Calculated properties

We ran DFT-LDA on Ni$_2$PtTi$_2$ (P4/mbm) and found that its density of states within about 0.2 eV of the Fermi energy is 0.619 states/eV per atom.
When the (100) surface plane of NiRu$_4$V$_3$ (I4/mmm) (slab thickness = 6.3 Å) is calculated with BEEF-vdW, the density of states within about 0.2 eV of the Fermi energy is 1.218 states/eV per atom.
When MgAg4Al2 (R-3m) is calculated with GGA-PBEsol, the density of states within about 0.2 eV of the Fermi energy is 0.265 states/eV per atom, the isotropic shear modulus μ (Hill approximation) is 26.82 GPa, the Hill-averaged Young's modulus is 71.93 GPa, the elastic stiffness constant C$_{11}$ is 163.5 GPa, the elastic stiffness constant C$_{12}$ is 71.40 GPa and the elastic stiffness constant C$_{13}$ is 59.30 GPa.
When the (110) surface plane of PdTi (P4/mmm) (slab thickness = 3.9 Å) is calculated with r2SCAN meta-GGA, the density of states within about 0.2 eV of the Fermi energy is 1.653 states/eV per atom.